When Nd$_2$BiSb$_3$O$_8$I$_2$ [I4mm] is calculated with SevenNet-0 (machine-learned potential), the formation enthalpy is -1.95 eV atom⁻¹. We ran DFT-PBEsol on NbFeNi2 [I4/mmm] and found that its formation enthalpy is -0.20 eV atom⁻¹. When HfTa$_2$WC$_4$ [Cm] is calculated with DFT (r2SCAN), the formation enthalpy is -0.64 eV atom⁻¹. We ran MS-B86bl on ordered Mg$_{0.25}$Zn$_{0.25}$Cd$_{0.5}$O [Pmmm] and found that its formation enthalpy is -1.26 eV atom⁻¹. When ZrS$_2$I$_2$ [P$\bar{1}$] is calculated with rVV10, the formation enthalpy is -1.23 eV atom⁻¹. We ran DFT (r2SCAN) on Ta4Pt4SiGe3 [Pm] and found that its formation enthalpy is -0.52 eV atom⁻¹. We ran DFT (r2SCAN) on CaLaNi$_4$Ge$_2$ [P$\bar{6}$m2] and found that its formation enthalpy is -0.50 eV atom⁻¹. We ran BEEF-vdW on Ca$_4$Cu$_3$AgCo$_2$O$_4$S$_4$ [C222] (remark: doubtful: it includes the strain energy of another functional's geometry) and found that its formation enthalpy is -1.32 eV atom⁻¹. When BaRhB [P4/nmm] is calculated with DFT (r2SCAN), the formation enthalpy is -0.47 eV atom⁻¹. When SrCdNi$_6$O$_8$ [Pm$\bar{3}$] is calculated with revTPSS (remark: doubtful: it includes the strain energy of another functional's geometry), the formation enthalpy is -1.00 eV atom⁻¹. We ran MACE-MPA-0 (machine-learned potential) on Ru5NiPt2 [C2/m] and found that its formation enthalpy is 0.11 eV atom⁻¹. When HfTi4C2N3 [C2/m] is calculated with DFT (r2SCAN), the formation enthalpy is -1.61 eV atom⁻¹. We ran WC on Cd4S3Se [Cm] (remark: doubtful: it includes the strain energy of another functional's geometry) and found that its formation enthalpy is -0.61 eV atom⁻¹. When ordered Sc$_{0.2}$In$_{0.6}$Al$_{0.2}$N [Imm2] is calculated with DFT-PBEsol, the formation enthalpy is -0.61 eV atom⁻¹. We ran DFT-PBEsol on Ba$_2$CrF$_6$ [Cmce] and found that its formation enthalpy is -3.31 eV atom⁻¹. When Fe$_6$Ge$_2$P [P$\bar{6}$2m] is calculated with r2SCAN+rVV10 (remark: doubtful: it includes the strain energy of another functional's geometry), the formation enthalpy is -0.13 eV atom⁻¹.